[PBE0-D3(BJ)//ωB97X-D3(BJ)] gas-phase dissociative ionization e⁻ + Me2CO → CH3C(O)CH2⁺ (rearranged) + H + 2 e⁻, parent molecule: acetone: thermodynamic threshold energy at 0 K = 10.82 eV
[r2SCAN-D4//ωB97X-D3(BJ)] the gas-phase dissociative electron attachment e⁻ + SnClBr3 → SnBr3 + Cl⁻ (remark: not checked against measurements): thermodynamic threshold energy at 0 K = -0.19 eV